DFT results

LAK on r2SCAN geometries predicts that a Ga atom (bonded to 4 O; to 5 O without the defect; 2.81 Å from the defect) at interstitial H (charge -1; as a hydroxyl; nearest metals Ga at 2.5 Å, Ga at 2.6 Å, Zn at 2.6 Å, In at 2.7 Å and Ga at 2.8 Å) in a-InGaZnO4 cooled at a rate of 270 × 10¹² K/s (remark: such values missed their lab check; a learned potential made the glass; it may ionize in a larger cell; metals trap two of the electrons, and in HSE06 such forms are almost never as stable as charge +1; includes a lasting rearrangement of the glass) has a C_Q(⁷¹Ga) of -15.5 MHz.